Simulation summary

When Ag1 Cl6 Cu1 (P312) is calculated with PET-MAD-S 1.6 (machine-learned potential), the Voigt–Reuss–Hill shear modulus is 11.29 GPa, the polycrystalline Young's modulus (Hill) is 30.83 GPa, the elastic stiffness coefficient c11 is 51.44 GPa, the elastic stiffness coefficient c12 is 32.46 GPa, the elastic stiffness coefficient c13 is 27.96 GPa and the elastic stiffness coefficient c33 is 66.25 GPa. When FeWCl7 (P1) is calculated with PET-OMat-S+D3(BJ) (machine-learned potential), the Voigt–Reuss–Hill shear modulus is 8.47 GPa, the polycrystalline Young's modulus (Hill) is 21.11 GPa and the ν_VRH is 0.247. We ran DFT (LDA) on NaBaHgSb (F-43m) and found that its Voigt–Reuss–Hill shear modulus is 13.76 GPa, its polycrystalline Young's modulus (Hill) is 36.95 GPa, its elastic stiffness coefficient c11 is 64.54 GPa, its elastic stiffness coefficient c12 is 26.45 GPa and its elastic stiffness coefficient c44 is 11.04 GPa. When Ga1 Mn1 N1 O1 (Pca21) is calculated with MACE-MPA-0 (machine-learned potential) (remark: not the ground state), the Voigt–Reuss–Hill shear modulus is 54.35 GPa, the polycrystalline Young's modulus (Hill) is 143.9 GPa, the ν_VRH is 0.324, the polycrystalline longitudinal sound velocity is 6.496 km/s, the aggregate shear-wave velocity V_S is 3.314 km/s and the elastic Debye temperature θ_D is 470.5 K. When Co2 Cu1 Ta1 (Fm-3m) is calculated with MACE-MPA-0 (machine-learned potential), the Voigt–Reuss–Hill shear modulus is 45.90 GPa, the polycrystalline Young's modulus (Hill) is 128.2 GPa and the ν_VRH is 0.396. We ran PET-OMat-S (machine-learned potential) on Co5 Cu1 Ni1 (I4mm) and found that its Voigt–Reuss–Hill shear modulus is 85.45 GPa, its polycrystalline Young's modulus (Hill) is 219.9 GPa, its elastic stiffness coefficient c11 is 322.1 GPa, its elastic stiffness coefficient c12 is 63.05 GPa, its elastic stiffness coefficient c13 is 136.7 GPa and its elastic stiffness coefficient c33 is 229.2 GPa. We ran rVV10 on LuTaS4 (P2/m) and found that its Voigt–Reuss–Hill shear modulus is 25.40 GPa, its polycrystalline Young's modulus (Hill) is 62.49 GPa and its ν_VRH is 0.230. When As1 Lu2 Te1 (P-3m1) is calculated with PET-OMAD-S (machine-learned potential), the Voigt–Reuss–Hill shear modulus is 26.21 GPa, the polycrystalline Young's modulus (Hill) is 68.64 GPa, the highest phonon frequency at q = 0 for the cell used in the calculation is 189.3 cm^-1, the energy relative to the P63/mmc ordering is 62.73 meV atom⁻¹, the ν_VRH is 0.309 and the polycrystalline longitudinal sound velocity is 3.216 km/s. When Hg6 S5 Se1 (P31m) is calculated with Stillinger-Weber (force field), the Voigt–Reuss–Hill shear modulus is 23.23 GPa, the polycrystalline Young's modulus (Hill) is 62.29 GPa, the elastic stiffness coefficient c11 is 98.05 GPa, the elastic stiffness coefficient c12 is 51.36 GPa, the elastic stiffness coefficient c13 is 46.53 GPa and the elastic stiffness coefficient c33 is 102.8 GPa. We ran SevenNet-0 (machine-learned potential) on Ba2 Mg1 N1 Ru1 (P4/mmm) and found that its Voigt–Reuss–Hill shear modulus is 16.23 GPa, its polycrystalline Young's modulus (Hill) is 43.43 GPa, its elastic stiffness coefficient c11 is 55.97 GPa, its elastic stiffness coefficient c12 is 17.37 GPa, its elastic stiffness coefficient c13 is 34.86 GPa and its elastic stiffness coefficient c33 is 187.3 GPa. When Al1 Ca2 Pd2 (Fdd2) is calculated with PET-OMat-S (machine-learned potential), the Voigt–Reuss–Hill shear modulus is 23.47 GPa, the polycrystalline Young's modulus (Hill) is 61.79 GPa, the ν_VRH is 0.316, the polycrystalline longitudinal sound velocity is 4.287 km/s, the aggregate shear-wave velocity V_S is 2.223 km/s and the elastic Debye temperature θ_D is 262.9 K. When GaIn3AlN5 (Imm2) is calculated with DFT-PBEsol, the Voigt–Reuss–Hill shear modulus is 69.12 GPa, the polycrystalline Young's modulus (Hill) is 180.7 GPa, the ν_VRH is 0.307, the empirical Vickers hardness estimate is 10.44 GPa and the polycrystalline longitudinal sound velocity is 6.287 km/s. When Ag1 F3 K2 (P-3m1) is calculated with PET-MAD-S 1.6+D3(BJ) (machine-learned potential), the Voigt–Reuss–Hill shear modulus is 11.54 GPa, the polycrystalline Young's modulus (Hill) is 32.01 GPa, the elastic stiffness coefficient c11 is 64.93 GPa, the elastic stiffness coefficient c12 is 38.99 GPa, the elastic stiffness coefficient c13 is 40.56 GPa and the elastic stiffness coefficient c33 is 56.35 GPa. We ran MACE-MPA-0 (machine-learned potential) on Mn7 Ni1 (Pmmm) and found that its Voigt–Reuss–Hill shear modulus is 63.92 GPa, its polycrystalline Young's modulus (Hill) is 161.1 GPa, its ν_VRH is 0.260, its polycrystalline longitudinal sound velocity is 4.931 km/s, its aggregate shear-wave velocity V_S is 2.809 km/s and its elastic Debye temperature θ_D is 413.5 K. When rock-salt InN (1 GPa) is calculated with MACE-MPA-0 (machine-learned potential), the Voigt–Reuss–Hill shear modulus is 96.60 GPa, the polycrystalline Young's modulus (Hill) is 245.3 GPa, the elastic stiffness coefficient c11 is 286.1 GPa, the elastic stiffness coefficient c12 is 123.3 GPa, the elastic stiffness coefficient c44 is 108.3 GPa and the ν_VRH is 0.270. When Bi1 Cl6 Mg1 Rb1 (P312) is calculated with DFT-PBEsol, the Voigt–Reuss–Hill shear modulus is 6.11 GPa, the polycrystalline Young's modulus (Hill) is 16.20 GPa, the elastic stiffness coefficient c11 is 32.18 GPa, the elastic stiffness coefficient c12 is 18.09 GPa and the elastic stiffness coefficient c13 is 10.83 GPa. We ran PET-OMat-S (machine-learned potential) on NaTiSe2 (C2/c) and found that its Voigt–Reuss–Hill shear modulus is 11.10 GPa, its polycrystalline Young's modulus (Hill) is 26.60 GPa, its ν_VRH is 0.198, its polycrystalline longitudinal sound velocity is 2.828 km/s, its aggregate shear-wave velocity V_S is 1.735 km/s and its elastic Debye temperature θ_D is 193.1 K. We ran MACE-MPA-0 (machine-learned potential) on Ge1 O4 Pt1 (I41md) and found that its Voigt–Reuss–Hill shear modulus is 67.15 GPa, its polycrystalline Young's modulus (Hill) is 179.1 GPa, its elastic stiffness coefficient c11 is 328.4 GPa, its elastic stiffness coefficient c12 is 41.65 GPa, its elastic stiffness coefficient c13 is 121.6 GPa and its elastic stiffness coefficient c33 is 431.8 GPa. We ran MACE-MPA-0 (machine-learned potential) on Al2 La6 O1 (Fm-3m) and found that its Voigt–Reuss–Hill shear modulus is 19.82 GPa, its polycrystalline Young's modulus (Hill) is 52.19 GPa, its elastic stiffness coefficient c11 is 68.54 GPa, its elastic stiffness coefficient c12 is 36.81 GPa, its elastic stiffness coefficient c44 is 23.01 GPa and its ν_VRH is 0.316. We ran SevenNet-l3i5 (machine-learned potential) on BaCeCo2O6 (P4/mmm) and found that its Voigt–Reuss–Hill shear modulus is 47.78 GPa, its polycrystalline Young's modulus (Hill) is 113.9 GPa, its elastic stiffness coefficient c11 is 118.7 GPa, its elastic stiffness coefficient c12 is 40.08 GPa, its elastic stiffness coefficient c13 is 24.04 GPa and its elastic stiffness coefficient c33 is 140.5 GPa. We ran SevenNet-l3i5 (machine-learned potential) on Ag1 Cu1 Sn6 (R-3) and found that its Voigt–Reuss–Hill shear modulus is 5.86 GPa, its polycrystalline Young's modulus (Hill) is 16.91 GPa, its elastic stiffness coefficient c11 is 65.66 GPa, its elastic stiffness coefficient c12 is 54.29 GPa, its elastic stiffness coefficient c13 is 44.62 GPa and its elastic stiffness coefficient c33 is 49.81 GPa. We ran DFT-PBEsol on Cu1 Mn2 Nb1 O6 (R3) and found that its Voigt–Reuss–Hill shear modulus is 44.23 GPa, its polycrystalline Young's modulus (Hill) is 119.0 GPa, its maximum spin magnetic moment on a single atom is 3.855 Bohr magnetons, its ν_VRH is 0.345, its polycrystalline longitudinal sound velocity is 5.684 km/s and its aggregate shear-wave velocity V_S is 2.767 km/s. When Ni2CuAl4 (R-3m) is calculated with MACE-MPA-0 (machine-learned potential), the Voigt–Reuss–Hill shear modulus is 26.22 GPa, the polycrystalline Young's modulus (Hill) is 71.65 GPa, the elastic stiffness coefficient c11 is 112.0 GPa, the elastic stiffness coefficient c12 is 76.04 GPa, the elastic stiffness coefficient c13 is 67.80 GPa and the elastic stiffness coefficient c33 is 164.0 GPa. When As4 Cd1 Ge2 Mn1 (I-4) is calculated with MACE-MPA-0 (machine-learned potential), the Voigt–Reuss–Hill shear modulus is 15.61 GPa, the polycrystalline Young's modulus (Hill) is 42.53 GPa, the elastic stiffness coefficient c11 is 65.97 GPa, the elastic stiffness coefficient c12 is 49.19 GPa, the elastic stiffness coefficient c13 is 43.04 GPa and the elastic stiffness coefficient c33 is 62.62 GPa.